Computed values

We ran DFT-PBEsol on WC-type ZrSe [P-6m2] and found that its formation energy from the elements is -1.48 eV per atom.

When SrBa$_{2}$TeO$_{6}$ (01-12) [No. 148] is calculated with DFT-r2SCAN (remark: from the mean of two faces 0.7 eV apart; about 1.2 eV less on a face of like energy), the electron affinity at the semilocal level is 0.59 eV and the ionization energy (IE) calculated with a semilocal XC functional is 4.85 eV.

We ran DFT-r2SCAN on InCdAg$_{3}$ [No. 11] and found that its V/N is 18.9 Å^3/atom.

When ordered HgTe$_{0.5}$Se$_{0.25}$S$_{0.25}$ [No. 82] is calculated with r²SCAN+rVV10, the V/N is 30.8 Å^3/atom.